[PET-OMat-S (machine-learned potential)] AgCu₂PS₄ [Pmn2₁]: average volume per atom = 18.8 Å³ per atom
[DFT-LDA] Ag₂₅Ge₂ [R-3m], far pair (remark: doubtful: it includes the strain energy of another functional's geometry): binding energy Eb of the defect pair (negative for attraction) = -0.065 eV
[hybrid DFT (HSE06)] TaNb₂MoC₂ [P3m1], point defect Zr_Ta, 1 in 4: substitutional energy = 0.16 eV
[GW (G0W0 from r²SCAN)] W₂S₃Te [C2/m], sheet, 1 layer: calculated Eg (direct) = 2.529 eV
[hybrid DFT (HSE06)] Ca₂AgGa₃Ge₄ [P-4m2]: E_form = -0.25 eV atom⁻¹
[HSE12s] ScAsTe [P4/nmm], neutral point defect Scᵢ, 24-atom cell: density of states within about 0.4 eV of the Fermi energy = 0.119 states/eV per atom
[DD-RSH-CAM] MgNiP₂O₇ [C2], point defect N_O (site 1 of 4), 1 in 21 (remark: doubtful): calculated largest energy gap near the Fermi level = 4.753 eV
[optPBE-vdW] MnV2S6 [C2/m], sheet, 2 layers (remark: doubtful): work function φ = 5.80 eV
[rigid-ion Morse (force field)] SrCa₃Zr₄O₁₂ [Pm]: enthalpy of mixing ΔH_mix from the Pnma end members SrZrO₃ and CaZrO₃ = 9.643 meV atom⁻¹
[hybrid DFT (HSE06)] Y₈C₃N [R-3m]: calculated energy gap = 0.00 eV
[DFT (PBEsol)] TiWAl₆ [C2/m]: density of states within about 0.4 eV of the Fermi energy = 0.307 states/eV per atom
[DFT (PBEsol)] InAu3 [Fm-3m]: E_form = -0.10 eV atom⁻¹